Computed values

| Crystal | Symmetry | System | Method | Remark | Result |
|---|---|---|---|---|---|
| Zr<sub>2</sub>CoGa intermetallic | #11 | niobium-on-zirconium substitution (16-fold site), 1 in 16 | PBEsol | - | electronic DOS in a window of about ±0.4 eV centered on the Fermi energy 0.870 states/eV per atom |
| Nb<sub>2</sub>PtAl<sub>3</sub> intermetallic | #166 | - | AM05 | - | electronic DOS in a window of about ±0.4 eV centered on the Fermi energy 0.525 states/eV per atom |
| Ti5MoCu2 | I4/mmm | neutral Ti-on-Mo antisite, 32-atom cell | HISS | - | electronic DOS in a window of about ±0.4 eV centered on the Fermi energy 0.882 states/eV per atom |
| YRu<sub>6</sub>As<sub>4</sub> (yttrium ruthenium arsenide) | #187 | - | HSE06 | - | electronic DOS in a window of about ±0.4 eV centered on the Fermi energy 0.344 states/eV per atom |
| HfZrN2 | P-6m2 | W substituting for Hf, 1 in 9 | r2SCAN | - | electronic DOS in a window of about ±0.4 eV centered on the Fermi energy 0.271 states/eV per atom |
| FeNi2S4 | I41/amd | neutral Ni-on-S antisite, 28-atom cell | r2SCAN | doubtful | electronic DOS in a window of about ±0.4 eV centered on the Fermi energy 0.420 states/eV per atom; electron spin polarization in an energy window around E<sub>F</sub> -54.28 %; M<sub>tot</sub> per cell 7.711 μB; largest atomic spin magnetic moment 2.920 μB |
| TiIrSi (titanium iridium silicide) | #157 | neutral titanium-on-iridium antisite, 27-atom cell | HISS | doubtful: the average over energy may be far from the value at the Fermi level itself, and can even change the other way | electronic DOS in a window of about ±0.4 eV centered on the Fermi energy 0.289 states/eV per atom |
| Ti<sub>2</sub>WCu intermetallic | #123 | neutral copper vacancy, 32-atom cell | r2SCAN | - | electronic DOS in a window of about ±0.4 eV centered on the Fermi energy 0.942 states/eV per atom |
| ZrPtSe2Te2 | P-3m1 | - | r²SCAN+D3(BJ) | - | electronic DOS in a window of about ±0.4 eV centered on the Fermi energy 0.291 states/eV per atom |
| As1 In7 Sb6 | #8 | lead-on-indium substitution (site 7 of 7), 1 in 21 | r2SCAN | - | electronic DOS in a window of about ±0.4 eV centered on the Fermi energy 0.088 states/eV per atom |
| Zr<sub>2</sub>AuZn intermetallic | #139 | magnesium-on-zinc substitution, 1 in 8 | r2SCAN | - | electronic DOS in a window of about ±0.4 eV centered on the Fermi energy 0.932 states/eV per atom |
| C1 Hf6 N1 | #163 | - | r2SCAN | - | electronic DOS in a window of about ±0.4 eV centered on the Fermi energy 0.668 states/eV per atom |
| Ba<sub>2</sub>PdAu<sub>3</sub>Zn<sub>4</sub> intermetallic | #115 | neutral gold vacancy (5-fold site), 30-atom cell | HSEsol | - | electronic DOS in a window of about ±0.4 eV centered on the Fermi energy 0.372 states/eV per atom |
| 1T-SiTe<sub>2</sub> | - | gold-on-silicon substitution, 11.1% Au | r²SCAN+rVV10 | - | electronic DOS in a window of about ±0.4 eV centered on the Fermi energy 0.342 states/eV per atom |
| Ti4Mo3Al9 | P4/mmm | neutral Mo vacancy (site 2 of 2), 32-atom cell | HSEsol | - | electronic DOS in a window of about ±0.4 eV centered on the Fermi energy 0.463 states/eV per atom |
| Zn<sub>2</sub>AlTe<sub>4</sub> (zinc aluminum telluride) | #111 | manganese-on-zinc substitution, 1 in 8 | r2SCAN | - | electronic DOS in a window of about ±0.4 eV centered on the Fermi energy 0.483 states/eV per atom; electron spin polarization in an energy window around E<sub>F</sub> 19.28 %; M<sub>tot</sub> per cell 2.407 μB; largest atomic spin magnetic moment 4.191 μB |